* Au8Ca3Sn3 (space group C2/m): r²SCAN mean Bader effective charge QB of Ca 1.48 e, mean Bader effective charge QB of Au -0.73 e, mean Bader effective charge QB of Sn 0.46 e
* AlFe14Ti (space group Cmmm): r²SCAN mean Bader effective charge QB of Ti 1.22 e, mean Bader effective charge QB of Fe -0.18 e, mean Bader effective charge QB of Al 1.24 e
* CrNb2Se4Te2 (space group P1): r²SCAN+rVV10 mean Bader effective charge QB of Cr 0.87 e, mean Bader effective charge QB of Nb 1.53 e, mean Bader effective charge QB of Te -0.40 e, mean Bader effective charge QB of Se -0.78 e
* ordered In0.25Ga1.75O3 (space group P-1): r²SCAN mean Bader effective charge QB of In 2.00 e, mean Bader effective charge QB of Ga 1.98 e, mean Bader effective charge QB of O -1.32 e
* C12H16Cd5Cl2N28O2 (space group P-1): r²SCAN+rVV10 mean Bader effective charge QB of Cd 1.31 e, mean Bader effective charge QB of C 0.53 e, mean Bader effective charge QB of O -1.13 e, mean Bader effective charge QB of N -0.37 e, mean Bader effective charge QB of H 0.06 e, mean Bader effective charge QB of Cl -0.65 e
* RhPt2 (space group Cmcm): r²SCAN mean Bader effective charge QB of Rh 0.26 e, mean Bader effective charge QB of Pt -0.13 e
* C12H8Cl5NO (space group P-1): r²SCAN+rVV10 mean Bader effective charge QB of C 0.20 e, mean Bader effective charge QB of H 0.14 e, mean Bader effective charge QB of O -1.24 e, mean Bader effective charge QB of N -1.34 e, mean Bader effective charge QB of Cl -0.20 e
* HgSbTe3Tl (space group Cmc21): r²SCAN+rVV10 mean Bader effective charge QB of Tl 0.50 e, mean Bader effective charge QB of Hg 0.08 e, mean Bader effective charge QB of Sb 0.65 e, mean Bader effective charge QB of Te -0.41 e
* Hf2Ni9Te (space group P4/mmm): r²SCAN mean Bader effective charge QB of Hf 1.60 e, mean Bader effective charge QB of Ni -0.35 e, mean Bader effective charge QB of Te -0.07 e
* O6RuSbSn (space group P42nm): r²SCAN mean Bader effective charge QB of Sn 2.61 e, mean Bader effective charge QB of Ru 1.65 e, mean Bader effective charge QB of Sb 3.03 e, mean Bader effective charge QB of O -1.21 e
* PSc2Zr (space group Cmcm): r²SCAN mean Bader effective charge QB of Sc 1.22 e, mean Bader effective charge QB of Zr -0.25 e, mean Bader effective charge QB of P -2.20 e
* Gd2O7W2 (space group I41/a): r²SCAN+U mean Bader effective charge QB of Gd 2.19 e, mean Bader effective charge QB of W 2.50 e, mean Bader effective charge QB of O -1.34 e
* Ag2Cr2NiS6 (space group C2/m): r²SCAN mean Bader effective charge QB of Ag 0.41 e, mean Bader effective charge QB of Ni 0.78 e, mean Bader effective charge QB of Cr 1.40 e, mean Bader effective charge QB of S -0.74 e
* MoNaO6P (space group P21/c): r²SCAN mean Bader effective charge QB of Na 0.91 e, mean Bader effective charge QB of Mo 2.88 e, mean Bader effective charge QB of P 3.89 e, mean Bader effective charge QB of O -1.28 e
* tetragonal palladium(II) oxide (space group P42/mmc): r²SCAN mean Bader effective charge QB of Pd 0.90 e, mean Bader effective charge QB of O -0.90 e
* SrAg6In6 (space group Immm): r²SCAN mean Bader effective charge QB of Sr 1.35 e, mean Bader effective charge QB of Ag -0.31 e, mean Bader effective charge QB of In 0.09 e
* Al7Mn5Sc (space group Imm2): r²SCAN mean Bader effective charge QB of Sc 1.53 e, mean Bader effective charge QB of Mn -0.90 e, mean Bader effective charge QB of Al 0.42 e
* La2Pd2Si (space group Immm): r²SCAN mean Bader effective charge QB of La 1.41 e, mean Bader effective charge QB of Pd -0.99 e, mean Bader effective charge QB of Si -0.83 e
* Ag5Au12Ba2 (space group R-3m): r²SCAN mean Bader effective charge QB of Ba 1.40 e, mean Bader effective charge QB of Ag 0.15 e, mean Bader effective charge QB of Au -0.30 e
* CaCl8K6 (space group Fm-3m): r²SCAN+rVV10 mean Bader effective charge QB of K 0.85 e, mean Bader effective charge QB of Ca 1.59 e, mean Bader effective charge QB of Cl -0.84 e
* AlTh (space group Cmcm): r²SCAN mean Bader effective charge QB of Th 1.08 e, mean Bader effective charge QB of Al -1.08 e
* CaMgP2Pd5 (space group P4/mmm): r²SCAN mean Bader effective charge QB of Ca 1.43 e, mean Bader effective charge QB of Mg 1.60 e, mean Bader effective charge QB of Pd -0.46 e, mean Bader effective charge QB of P -0.36 e
* Ba5CrN5 (space group C2/m): r²SCAN+rVV10 mean Bader effective charge QB of Ba 1.27 e, mean Bader effective charge QB of Cr 1.73 e, mean Bader effective charge QB of N -1.55 e
* Ba4HfO12Ti3 (space group I4mm): r²SCAN mean Bader effective charge QB of Ba 1.58 e, mean Bader effective charge QB of Hf 2.65 e, mean Bader effective charge QB of Ti 2.31 e, mean Bader effective charge QB of O -1.32 e